Simulation summary

crystal; symmetry; theory; remark; result
KF(100) [Fm-3m]/CaF2(110) [Fm-3m] stack; -; r2SCAN+rVV10 with HSE06 band edges; -; "valence offset (film less substrate) -0.180 eV; conduction offset (film less substrate) -1.27 eV"
CaZrO3(010) [Pnma]/Bi2MoO6(110) [Pca21] stack; -; r2SCAN+rVV10 with HSE06 band edges; -; "valence offset (film less substrate) -0.126 eV; conduction offset (film less substrate) 2.46 eV"
AlN–InAlN (In content 6.25%) heterointerface, (0001) orientation, at the in-plane lattice constant of GaN; -; HSE06 + spin-orbit coupling; this method failed a lab check: barrier for holes; hole barrier from the first layer into the second 0.0409 eV
ZrSiTe/ML PtTe2 contact; -; r2SCAN+rVV10; -; "unrelaxed work of separation 0.289 J/m²; spacing 3.57 Å; work function of the contact 4.91 eV; change of vacuum level on adding the sheet -0.0470 eV"
W2Mo2Re; I4/mmm; PBEsol; -; formation energy 0.05 eV per atom
LiBr(100) [Fm-3m] on MgAs4(101) [P41212]; -; r2SCAN+rVV10; -; "work of separation 0.315 J/m²; shortest distance across 2.66 Å; interface dipole -0.539 eV"
amorphous HfO2–Rh3Hf interface; -; r2SCAN; a learned potential made the glass; "work function of the parted electrode 4.19 eV; unrelaxed work of separation 2.46 J/m²"
2H-copper gallium oxide; -; r2SCAN+U; -; formation energy -1.60 eV per atom